Computed values

The band of the bend of CH bonded to two C, Ir and Pt (mixed with the C-C stretch of CH bonded to two C and Pt; C-C stretch of CH2 bonded to C and Ir; the highest in wavenumber of 4 such; one mode per cell) at the reacting site after the step Pt(MeCp)Me3 → C9H15Pt* + H* (Pt(MeCp)Me3 dissociates at a C-H bond of the ring's methyl) on Ir(111) surface with a (2×2) overlayer of O in fcc hollows at 0.25 ML coverage (1.0 nm² surface cell) was studied in PBEsol (remark: such values missed their lab check in r2SCAN+rVV10; the product may have lower forms), where its vibrational frequency in the harmonic approximation equals 1163 cm⁻¹.
Within HSE06, substitutional cadmium on the indium site in InAlP2 (P-4m2) (each chemical potential set to the energy per atom of the pure element) (remark: not checked against measurements) is found to have an energy of defect formation with the Fermi level at the gap centre of 0.59 eV, a ground-state defect charge for EF − EV = Eg/2 of -1 e, a formation energy at the VBM for charge state 0 of 1.45 eV and a formation energy at the VBM for charge state -1 of 1.72 eV.
HNMe2 adsorbed on Ge(100)-(2×1), with one SH and one H on each dimer, and every SH on the same side of the row (coverage 0.78 per nm², reacted: C2H8N (with H from the surface, unbound)) was studied in r²SCAN+rVV10 (remark: not checked against measurements; other products may be lower), where its reaction energy for chemisorption from the gas, with reaction at the surface (negative = exothermic) equals -0.84 eV.
Within optB88-vdW//rev-vdW-DF2, *HCOOH → *COOH + *H on CO*-precovered Mo(110), 7.1 CO* nm⁻² (supercell area of 1.12 nm²) (remark: the same calculation in rev-vdW-DF2 missed its lab check on clean surfaces' barriers; the barrier may be too high, as the path starts above the reactants' lowest state; any barrier to entering the layer is left out) is found to have an ETS relative to the gas-phase reactant of -1.14 eV.
Within rev-vdW-DF2//r²SCAN+rVV10, initially clean Au(111) after adsorption of 27.5 F atoms per nm² (0.87 nm² supercell) (remark: a rebuilt layer, which a real surface needn't reach; r2SCAN+rVV10 missed its lab check on level shifts) is found to have an electron work function of 7.64 eV and a Φ(modified) − Φ(unmodified) of 2.20 eV.
the surface reaction HCN(a) → CH(a) + N(a) on the Si termination of NbSi2(10-12) in the presence of 3.9 preadsorbed Si atoms per nm² (supercell area of 1.53 nm²) was studied in rev-vdW-DF2 (remark: this method missed its lab check on clean surfaces' barriers; the search may have missed a lower arrangement of the layer; the clean surface was searched harder than the layer), where its coverage-induced shift of the transition-state energy from its clean-surface value, both relative to the gas phase equals 0.79 eV.
The band of the bend of GeH bonded to three Si (2 modes per cell) at the reacting site after the step H* + H* → H2(g) (with one atom from each of two neighbouring top atoms that aren't dimerised (SiH-H and GeH-H); each site atom also has an outer H) on H-covered Si(001)-2×1 (2.4 nm² cell) was studied in PBEsol (remark: not checked against measurements; the product may have lower forms), where its IR intensity per cell with the field normal to the surface equals 0.2 km/mol.
The band of the N-H stretch of hydrogen-bonded NH bonded to three Al (one mode per cell) at the reacting site before the step N-H* + N-Hf(NH2)3* → (N)2Hf(NH2)2* + NH3 (earlier: HfCl4 binds at N-H and loses Cl as HCl, then NH3 replaces the grafted group's Cl with NH2, releasing HCl (three times)) on NH2/H-terminated AlN(10-10) (one NH2 on each surface Al, one H on each surface N) (0.9 nm² surface cell) was studied in r²SCAN+rVV10, where its mean bond length ⟨r⟩ of the stretching bonds equals 1.036 Å, its Cartesian spring constant between the bonded atoms along the internuclear axis equals 33.8 eV/Å² and its H···N hydrogen bond distance equals 2.13 Å.
Within r²SCAN+rVV10 + harmonic transition-state theory on rescaled rev-vdW-DF2 geometries and vibrations, outward diffusion of H at the Rh(100) surface (the most weakly bound atom of an adsorbed layer of 15.5 H atoms/nm² (9 per cell), with the others left on the surface, from its most stable site up to 2.15 Å deep to that on the surface, no tunneling) (remark: not checked against measurements) is found to have a log10 of the rate coefficient in 1/s at 200 °C of 9.7, a log10 of the rate coefficient in 1/s at 300 °C of 10.2 and a log10 of the rate coefficient in 1/s at 400 °C of 10.6.
A metal with a share of the trapped electrons at interstitial H (charge -1; with two electrons trapped on metals) in amorphous InGaZnO4 of low density (5.24 g/cm³) was studied in HSE06 ΔSCF on r²SCAN geometries (remark: not checked against measurements; a learned potential made the glass; some sites may ionize in a larger cell; most sites include a lasting rearrangement of the glass; most sites are probably less stable than at charge +1), where its 1σ width of the Zn 2p core-level shift (CLS) distribution for the 5 sites where that species is Zn equals 0.34 eV.
The recoil ejection of RuH from the surface of Ru(0001), with a full layer of H in fcc hollows (outward normal recoil on the RuH moiety as a whole, bridging ligands shared with neighbours included, surface coordination 9 Ru-Ru/2 Ru-H/2 H-Ru, Ru 1.04 Å down from the highest atom, 1.01 nm² surface cell, 0 K, 8.631 eV, one trajectory, ejecta defined as the kicked atoms with ligands still bound, less any that have separated) was studied in r²SCAN molecular dynamics, where its decelerating force on the departing fragment at 13.99 fs equals 3.07 eV/Å, its decelerating force on the departing fragment at 27.19 fs equals 2.32 eV/Å, its decelerating force on the departing fragment at 42.59 fs equals 2.32 eV/Å, its decelerating force on the departing fragment at 59.77 fs equals 2.62 eV/Å, its decelerating force on the departing fragment at 79.57 fs equals 3.00 eV/Å and its decelerating force on the departing fragment at 105.97 fs equals 2.00 eV/Å.
the gas-phase dissociative electron attachment e⁻ + Te(NH2)(NEt2) → Te(NEt2)⁻ + NH2 was studied in r²SCAN-D4//ωB97X-D3(BJ) (remark: not checked against measurements), where its thermochemical onset at 0 K equals 0.40 eV.
a short-circuited Al(110)/ZrO2(001)/Al(110) capacitor with a polar Pca2_1 film (8 cation planes thick, fcc Al strained to fit the film, abrupt single-domain model, polarization counted from cubic fluorite, polarized from bottom to top, with one O moved from the film's outermost layer into the electrode at the top interface, one per 80 Å², neutral cell, planes counted from the interface that the polarization points away from) was studied in r²SCAN+rVV10 (remark: not checked against measurements; the electrode is strained by up to 6.5%; an electrode reconstructed), where its out-of-plane component of the cation–anion relative polar displacement for cation layer 2 equals 0.27 Å, its out-of-plane component of the cation–anion relative polar displacement for cation layer 3 equals 0.28 Å, its out-of-plane component of the cation–anion relative polar displacement for cation layer 4 equals 0.28 Å, its out-of-plane component of the cation–anion relative polar displacement for cation layer 5 equals 0.29 Å, its out-of-plane component of the cation–anion relative polar displacement for cation layer 6 equals 0.28 Å and its out-of-plane component of the cation–anion relative polar displacement for cation layer 7 equals 0.29 Å.
An unsupported nanowire of diameter 0.59 nm with its axis along [100], made of nickel (Fm-3m) (9 atoms/cell, 300 K, I ∥ wire axis) was studied in r²SCAN on rescaled PBEsol geometries (remark: not checked against measurements), where its conductance in the ballistic limit equals 4.86 G₀, its ballistic conductance normalised to cross-sectional area equals 1.38 ×10¹⁵ S/m², its ratio of ballistic conductance per cross-sectional area to that of the bulk equals 0.822, its ratio of electrical conductivity to that of the bulk for a common constant relaxation time equals 0.900 and its percentage of ballistic conductance carried by majority-spin electrons equals 52 %.
Within r2SCAN, polar orthorhombic (Pca21) HfO2 with Ho on 6.25% of the cation sites and compensating vacancies on 1.56% of the O sites (stress-free, one quasi-random Hf30Ho2O63 cell) (remark: not checked against measurements) is found to have an average high-frequency dielectric constant ε∞ of 4.65.
Ga on Si's site near the interface of Si3N4 on the polar faces of GaN (2.6 Å into the amorphous Si3N4 from interface 1, the Ga face, (0001), of GaN against Si3N4, at a site bonded to 4 N) was studied in HSE06 (remark: one site in one model; shallow levels aren't counted; the defect moves or rebonds away from this site), where its lowest-energy charge state with the Fermi level at the GaN valence band edge equals 0.00 e and its q (EF at GaN CBM) equals -1 e.
Within RPBE on rescaled r²SCAN geometries, a carbon interstitial defect in divanadium nitride (P-31m) (most stable site, C taken from diamond) (remark: not checked against measurements; the lowest interstitial has a host atom off its site, which may take a high barrier to reach; in the undisturbed crystal it would dissolve less, bind to vacancies more strongly and perhaps move faster) is found to have a heat of solution without zero-point correction of -0.04 eV.
Within detailed balance with unit sticking on r²SCAN+rVV10//rev-vdW-DF2, cyclo[CH2CH2CH2CH2CH2] adsorbed on Al/Cu-terminated η2-CuAl(001) (axes b < c < a) (remark: the same calculation in rev-vdW-DF2 missed its lab check on binding energies) is found to have a common logarithm of the desorption rate coefficient k_des in s⁻¹ at 200 °C of 11.4, a common logarithm of the desorption rate coefficient k_des in s⁻¹ at 300 °C of 12.0 and a common logarithm of the desorption rate coefficient k_des in s⁻¹ at 400 °C of 12.5.
Cleavage through a sheet of Al on Cu sites in the (111) plane of Cu (Fm-3m) (6.03 Al per nm² or 1 per 3 primitive cells of the plane, neutral cell, cut between atomic planes 2.06 Å apart) was studied in r2SCAN, where its unrelaxed separation energy at an opening displacement of 0.25 Å equals 0.279 J/m², its unrelaxed separation energy at an opening displacement of 0.45 Å equals 0.685 J/m², its unrelaxed separation energy at an opening displacement of 0.65 Å equals 1.105 J/m², its unrelaxed separation energy at an opening displacement of 0.9 Å equals 1.567 J/m², its unrelaxed separation energy at an opening displacement of 1.4 Å equals 2.213 J/m² and its unrelaxed separation energy at an opening displacement of 2.2 Å equals 2.695 J/m².
Pd adatom on θ-TaN(0001) with 1 ML NH at the next N sites was studied in RPBE (remark: the same calculation in r2SCAN+rVV10 missed its lab check on metal adatoms; an idealized termination), where its Ead, free-atom reference (negative for exothermic adsorption) equals -0.343 eV.
Within LAK on r²SCAN geometries, an O atom (bonded to 2 In and 3 Zn; to 1 In and 3 Zn without the defect; 3.71 Å from the defect) at an O vacancy holding one H (charge -1; as H on metal; the missing O was bonded to 1 Ga and 3 Zn; nearest metals Ga at 1.8 Å, Zn at 1.9 Å, Zn at 2.5 Å, Zn at 2.9 Å and Zn at 3.3 Å) in amorphous In-Ga-Zn oxide (In:Ga:Zn = 2:1:3) (remark: such values missed their lab check; a learned potential made the glass; it may ionize in a larger cell; metals trap two of the electrons, and in HSE06 such forms are almost never as stable as charge +1) is found to have a NQCC C_Q for ¹⁷O of 1.29 MHz.
a single Bi adatom on Ti(0001) was studied in transition-state theory on r²SCAN+rVV10 with PBEsol's prefactor (remark: this method missed its lab check on barriers; only a scale, as the barrier is under 3 kT), where its hop frequency per pathway in the easiest direction at 25 °C equals 1.7e+11 s⁻¹, its hop frequency per pathway in the easiest direction at 100 °C equals 2.4e+11 s⁻¹, its hop frequency per pathway in the easiest direction at 250 °C equals 3.8e+11 s⁻¹ and its hop frequency per pathway in the easiest direction at 400 °C equals 4.8e+11 s⁻¹.
La on Hf's site next to interstitial Cu in monoclinic HfO2 (P21/c) (charge +1, spin 1/2, about C1 symmetry, nucleus: Cu with 4 O at 1.91 to 1.92 Å and 2 Hf at 2.56 Å, part of the defect and with the most spin) was studied in PBEsol on HSE06 geometries (remark: not checked against measurements), where its ⁶³Cu quadrupole coupling constant CQ equals -11.4 MHz.
Within r2SCAN, an N vacancy decorated with 2 H atoms in the interfacial region of Al2O3 on GaN(0001) (d = 1.5 Å into GaN, interface 1: Ga-polar GaN(0001)/Al2O3) (remark: one site in one model; not checked against measurements) is found to have a total energy gain from adding 2 free H atoms, charge state 0 throughout of 4.29 eV, a total energy gain from adding 2 free H atoms, charge state -1 throughout of 4.42 eV and a total energy gain from adding 2 free H atoms, charge state -2 throughout of 4.63 eV.